Computed values

* KCuH2 (110) [C2/m], 16.6 Å film: HISS calculated band gap E_g 2.86 eV
* O1-NiO2 [P-3m1], Zn substituting for Ni, 11.1% Zn: RS-DDH (remark: doubtful) calculated width of the largest electronic gap close to E_F 0.868 eV
* Li4AgCu [Amm2]: r2SCAN meta-GGA E_f -0.03 eV atom⁻¹
* Zr2Ge, (100)-cut slab, about 8 Å thick: DFT (PBEsol) cell parameter a 3.898 Å, b-axis lattice constant 15.33 Å, average nearest-neighbour interatomic distance 2.775 Å, thickness between the outermost atoms 6.469 Å
* RaPo3 [P4/mbm]: PET-MAD-S 1.6 (machine-learned potential) shear modulus (VRH average) 15.11 GPa, Young's modulus E in the Hill approximation 38.61 GPa, c11 41.79 GPa, c12 21.99 GPa, c13 19.88 GPa, c33 54.10 GPa
* ordered Mg0.5Zn0.5Se (100) [Pmn21], 6.1 Å film: HSE06 hybrid DFT average nearest-neighbour interatomic distance 2.445 Å, slab thickness between the outermost nuclei 4.413 Å, shortest interatomic distance 2.385 Å
* Nb5Fe4Si4 [I4/m]: r2SCAN meta-GGA cell parameter a 10.03 Å, lattice constant c 3.554 Å
* RhAg8 (001) [I4/mmm], 6.1 Å film: vdW-DF-C09 (remark: doubtful: it includes the strain energy of another functional's geometry) specific surface energy 1.57 J m-2
* W4STe7 [Pm], neutral W vacancy (site 3 of 4), 24-atom cell, from the pure elements: HSE06 hybrid DFT (remark: doubtful: it includes the strain energy of another functional's geometry) defect formation energy 3.09 eV
* Cd2Zn2S3Te (11-20) [R3m], 8.1 Å film: GAM (remark: doubtful: it includes the strain energy of another functional's geometry) specific surface energy 0.09 J m-2
* CaZnPtGe2 (100) [I-4m2], 4.2 Å film: r2SCAN+SOC (remark: doubtful) electronic DOS in a window of about ±0.2 eV centered on the Fermi energy 0.355 states/eV per atom
* Ca2CoNiN2 [Pmmm], neutral nitrogen vacancy (next to 2 Ni), 24-atom cell: DFT (PBEsol) (remark: doubtful) degree of spin polarisation around E_F -14.21 %, total spin moment m_s of the cell 1.143 μB, maximum local spin moment 0.829 μB
* WMoSSe3 [P21/m], 2D sheet, 2 layers: rVV10 electron effective mass 0.84 m_e
* Ti2Ir2NiCuAl2 [P-4m2], neutral iridium on the titanium site, 32-atom cell, from the pure elements: PET-OMat-S (machine-learned potential) defect formation energy 1.61 eV
* Sc3Ti3FeSb2 [P-62m]: PBEsol+DMFT maximum long-time d-shell magnetic moment in the paramagnetic phase 0.463 μB, maximum instantaneous local moment of a d shell 1.841 μB, quasiparticle mass enhancement factor m*/m_b 1.227
* Ti8C5 [R-3m], substitutional iridium impurity at the titanium site (3-fold site), 1 in 16: r2SCAN+SOC electronic DOS in a window of about ±0.4 eV centered on the Fermi energy 0.490 states/eV per atom
* Sr2AlO4 [I4/mmm]: HISS calculated band gap E_g 0.00 eV
* AgAlSe2 (101) [P42/m], 8.6 Å film: HSEsol (remark: doubtful: it includes the strain energy of another functional's geometry) specific surface energy 0.34 J m-2
* WMo2AlN4 (11-20) [P3m1], 5.9 Å film: r2SCAN+SOC calculated band gap E_g 0.18 eV
* PdAu3Cu2In3 [P-62m], neutral native copper interstitial, 27-atom cell, from the pure elements: r2SCAN meta-GGA (remark: doubtful) defect formation energy 0.41 eV
* Sc3Ga [Pm-3m]: LAK E_f -0.29 eV atom⁻¹
* SiGe2N4 [P21/m], substitutional gallium impurity at the germanium site (site 2 of 2), 1 in 8: DFT (PBEsol) (remark: doubtful: the cell isn't fully relaxed) total spin moment m_s of the cell 0.677 μB, maximum local spin moment 0.158 μB
* ZrTaV2Ge2 [P4mm], neutral germanium vacancy (next to 4 Ta, 4 V and 1 Zr), 24-atom cell: DFT (PBEsol) electronic DOS in a window of about ±0.4 eV centered on the Fermi energy 0.638 states/eV per atom
* Pd4As (001) [P-421c], 11.3 Å film: HSE06 hybrid DFT (remark: doubtful: it includes the strain energy of another functional's geometry) specific surface energy 1.48 J m-2
* PdPtNi2Ge2 [P4mm], substitutional silicon impurity at the germanium site (next to 4 Ni, 1 Pd and 4 Pt), 1 in 8: DFT (PBEsol) electronic DOS in a window of about ±0.4 eV centered on the Fermi energy 0.241 states/eV per atom
* VNbO4 (001) [I41/a], 7.6 Å film: r2SCAN+D3(BJ)-ATM electron affinity 4.71 eV
* NaLi4NBr2 [R-3m], neutral sodium vacancy, 32-atom cell: HISS (remark: doubtful) total spin moment m_s of the cell 0.000 μB, maximum local spin moment 0.168 μB
* Pt2AuCu5 [I4/mmm], neutral platinum on the copper site (next to 2 Au, 6 Cu and 4 Pt), 32-atom cell, from the pure elements: r2SCAN meta-GGA defect formation energy 0.38 eV
* Sr2UCuAgS5 [Cm]: DFT (PBEsol) E_f -1.35 eV atom⁻¹
* AlB5N6 [C2]: HISS calculated band gap E_g 5.86 eV
* CdHg5SeTe5 [P1], I substituting for Te (site 1 of 5), 1 in 10: DFT-LDA (remark: doubtful: it includes the strain energy of another functional's geometry) ΔE_sub -0.21 eV
* Ag5Cu2 [I4/mmm]: EAM (force field) (remark: without LO-TO splitting) maximum zone-center phonon frequency (no LO-TO splitting) 213 cm^-1